Calculated properties

We ran DFT (r2SCAN) on a neutral Cd vacancy (next to 4 S) in MgCd4S3Te2 (space group I-4m2) (30-atom cell) and found that its mean outward NN displacement Δr around the defect is -0.006 angstrom and its largest displacement of a host atom is 0.222 angstrom.

When a neutral Ir vacancy in Sc4IrCu2In (space group R-3m) (32-atom cell) is calculated with DFT (r2SCAN), the mean outward NN displacement Δr around the defect is 0.004 angstrom and the largest displacement of a host atom is 0.086 angstrom.

We ran DFT (r2SCAN) on a neutral Zr vacancy (V<sub>Zr</sub>) (site 3 of 4) in HfZr<sub>5</sub>N<sub>3</sub> (space group Cmmm) (36 atoms per supercell) and found that its mean outward NN displacement Δr around the defect is 0.033 angstrom and its largest displacement of a host atom is 0.106 angstrom.

We ran r2SCAN+D3(BJ) on a neutral Se vacancy (V<sub>Se</sub>) in W<sub>2</sub>S<sub>3</sub>Se (space group P3m1) (24 atoms per supercell) and found that its mean outward NN displacement Δr around the defect is -0.065 angstrom and its largest displacement of a host atom is 0.081 angstrom.

When a neutral Mg vacancy (V<sub>Mg</sub>) (site 5 of 5) in Mg<sub>12</sub>AuIn<sub>3</sub> (space group P4/mmm) (32 atoms per supercell) is calculated with DFT (r2SCAN), the mean outward NN displacement Δr around the defect is -0.024 angstrom and the largest displacement of a host atom is 0.096 angstrom.

When a neutral Pd antisite on the Pt site (Pd<sub>Pt</sub>) in PtPd<sub>3</sub>Cu<sub>3</sub> (space group R-3) (28 atoms per supercell) is calculated with DFT (r2SCAN), the mean outward NN displacement Δr around the defect is 0.002 angstrom and the largest displacement of a host atom is 0.010 angstrom.

When a neutral Bi vacancy in Nb2Co2GaBi (space group I-42d) (24-atom cell) is calculated with DFT (r2SCAN), the mean outward NN displacement Δr around the defect is -0.049 angstrom and the largest displacement of a host atom is 0.102 angstrom.

We ran hybrid DFT (HSE06) on a neutral Zn-on-Mg antisite in MgZnS2 (space group Pna21) (32-atom cell) and found that its mean outward NN displacement Δr around the defect is -0.073 angstrom and its largest displacement of a host atom is 0.081 angstrom.

We ran DFT (r2SCAN) on a neutral Cd vacancy in Cd4OF6 (space group P42/nmc) (44-atom cell) and found that its mean outward NN displacement Δr around the defect is 0.208 angstrom and its largest displacement of a host atom is 0.322 angstrom.

We ran DFT (PBEsol) on a neutral Al vacancy (next to 1 Al, 2 As and 4 Sb) in Al2AsSb (space group Cm) (32-atom cell) and found that its mean outward NN displacement Δr around the defect is -0.020 angstrom and its largest displacement of a host atom is 0.407 angstrom.

When a neutral N vacancy (V<sub>N</sub>) (next to 3 Al and 1 In) in In<sub>3</sub>Al<sub>4</sub>N<sub>7</sub> (space group Imm2) (28 atoms per supercell) is calculated with DFT (r2SCAN), the mean outward NN displacement Δr around the defect is 0.016 angstrom and the largest displacement of a host atom is 0.245 angstrom.

We ran DFT (r2SCAN) on a neutral Hf vacancy (V<sub>Hf</sub>) (site 1 of 3) in Hf<sub>6</sub>C<sub>5</sub> (space group R-3m) (33 atoms per supercell) and found that its mean outward NN displacement Δr around the defect is 0.008 angstrom and its largest displacement of a host atom is 0.296 angstrom.